{"compound": "BN", "space_group": "F-43m", "system": "recoiling N atom, bonded to 4 B, 184-atom cell at 0 K, kicked along [1 0.08 0.09], 55° from pointing at a bonded neighbour, on a line that passes 0.5 Å from the N atom 3.6 Å ahead, one trajectory after a recoil of 29.7 eV", "method": "r2SCAN molecular dynamics", "PKA displacement at t = 25.77 fs [Å]": 2.35, "PKA displacement at t = 39.66 fs [Å]": 2.63, "PKA displacement at t = 57.88 fs [Å]": 2.89, "PKA displacement at t = 88.25 fs [Å]": 3.01, "PKA displacement at t = 129.63 fs [Å]": 3.06}
{"compound": "Si3Ge (P-4m2) with Bi on 3.12% of the Ge sites (3.8×10²⁰ cm⁻³)", "system": "ordered alloy, periodic array of neutral dopants, at the undoped r2SCAN lattice, no spin-orbit coupling", "method": "DFT (r2SCAN)", "remark": "not checked against measurements", "valence-band shift ΔE_v relative to the undoped crystal, aligned at the host cores [eV]": -0.014, "unfolded weight at the valence band edge E_v [%]": 100, "Bi share of the VB edge [%]": 1.3, "doping-induced conduction band edge shift (aligned at the host cores) [eV]": -0.127, "fraction of spectral weight preserved at the conduction band edge [%]": 89, "atom-projected weight of Bi at the conduction band edge E_C [%]": 7.3}
{"compound": "SiO2/4H-SiC(11-20)", "system": "C atom (bonded to 3 Si at 1.79 to 1.80 Å; 2.1 Å from the defect's centre; 3.6 Å into the 4H-SiC from the interface) at a Si vacancy (charge -2; spin moment 2 μB; 5.3 Å into the 4H-SiC from the interface) in a stack", "method": "PBEsol ΔSCF on HSE06 geometries", "remark": "atoms' shifts narrowly missed their lab check; one small model of the interface; the mean of any spin-split line", "C 1s binding energy shift with respect to the same atom without the defect [eV]": -2.48}
{"compound": "product complex (PC) for TiH2Br2 + H2 → TiH3Br + HBr (protolysis, gas phase)", "system": "singlet spin state", "method": "r2SCAN-D4//ωB97X-D3(BJ)", "remark": "not checked against measurements", "enthalpy relative to the separated reactants at 298 K [kJ mol⁻¹]": 174.7}
{"compound": "monoclinic HfO2", "system": "Sr–vacancy complex (Sr_Hf–V_O), 3-fold Hf-coordinated O site, mean distance 2.08 Å, total magnetic moment 0 μB for q = +2 and 1 μB for q = +1, metastable configuration for q = +1", "method": "HISS", "remark": "one charge is never the lowest (negative U); from an extrapolated curve; such barriers missed their lab check, and real ones can be far lower", "classical thermal barrier for electron capture from the 1D configuration-coordinate model, starting charge state +2 [eV]": 0.10}
{"compound": "amorphous oxide of In and Zn in the atomic ratio 2:1", "system": "O atom (of a hydroxyl; neighbours In at 2.21 Å (which has 6 O), In at 2.30 Å (5 O), In at 2.37 Å (6 O); H at 0.970 Å; 0.97 Å from the defect) at interstitial H (charge +1; as a hydroxyl; nearest metals In at 2.6 Å, In at 2.6 Å, In at 2.9 Å, In at 3.4 Å and In at 3.5 Å), spectral broadening 1 eV, measured ZnO peak used as the energy calibration standard", "method": "r2SCAN with a full core hole", "remark": "not checked against measurements; a learned potential made the glass", "absolute height of the 1st of 2 peaks in the oxygen K-edge absorption spectrum [Mb]": 1.69, "O K-edge XANES peak height (absolute cross section, 2nd of 2 peaks) [Mb]": 0.76}
{"compound": "amorphous oxide of Ga and Zn in the atomic ratio 1:2", "system": "O atom (bonded to 2 Ga and 1 Zn; to 2 Ga and 2 Zn without the defect; 2.67 Å from the defect) at interstitial H (charge +1; as a hydroxyl; nearest metals Zn at 2.3 Å, Zn at 2.4 Å, Ga at 2.5 Å, Zn at 2.5 Å and Zn at 2.5 Å)", "method": "LAK on r2SCAN geometries", "remark": "such values missed their lab check; a learned potential made the glass", "¹⁷O C_Q [MHz]": 4.52}
{"compound": "the aqueous cleavage of the Si-O bond of SiF3-OGa(OH)2(H2O) (a cluster model of a silicate of Ga) by water (helped by H3PO4)", "system": "3 further explicit waters, etchant at 1 mol/L, associative path", "method": "LC-ωPBE-D3(BJ)/SMD//B3LYP-D4", "remark": "this method missed its lab check; the vibrations don't confirm a saddle; the metal has fewer neighbors than in many solids, so may react far more easily than its film; the metal may hold too few waters; forms with a further bridge, which can be much lower, were left out", "ΔG‡(25 °C, largest rise from reactants or any earlier minimum, incl. off-path) [kJ mol⁻¹]": 38.2, "log10(k_Eyring/s⁻¹) per bond at 25 °C with 1 mol/L etchant": 6.1}
{"compound": "cubic GaP", "system": "Sb on the Ga site (Sb_Ga), ground-state structure at each charge state q", "method": "DD-r2SCAN", "remark": "not checked against measurements", "V_rel (q = +2, E_F = VBM) [Å3]": 13.6, "charge-state +2 relaxation volume, Fermi level pinned to the conduction band edge [Å3]": 7.9, "slope of defect formation energy vs. (001) biaxial tensile strain, charge state +2, Fermi level at VBM [meV/%]": -88, "rate of change of formation energy with axial tensile strain, stress applied along [110] only, charge +2, electron chemical potential at the valence band maximum [meV/%]": -43}
{"compound": "bare Ru(0001)", "system": "C atom (bonded to 3 H and C; one of 8 alike) of intact adsorbed Ti(OiPr)4, coverage 0.63 per nm²", "method": "RPBE ΔSCF on r2SCAN+rVV10 geometries", "remark": "not checked against measurements", "core-level C 1s binding-energy shift (relative to C bonded to 3 H and C in gaseous Ti(OiPr)4, after adding the adsorbate-free surface's work function) [eV]": -0.27}
{"compound": "MoOCl3_ads → MoCl3_ads + O_ads on silicon-terminated Mo5Si3(110)", "method": "RPBE//rev-vdW-DF2", "remark": "this method puts whole depositions too far uphill; a bond is so stretched that an adsorbate may be little more than its pieces", "ΔE_r (each adsorbed species calculated separately) [eV]": -1.12}
{"compound": "AlCl3 adsorbed on Al-terminated RuAl(100) precovered with 13.0 F per nm²", "system": "1.07 nm² cell", "method": "optB88-vdW//rev-vdW-DF2", "remark": "the same calculation in rev-vdW-DF2 missed its lab check on clean surfaces; the surface itself rearranges; the layer rearranges into a higher form than its reference, and a lower one may exist; it binds differently on the clean surface", "change in adsorption energy relative to the clean surface (positive = weaker binding) [eV]": 0.95}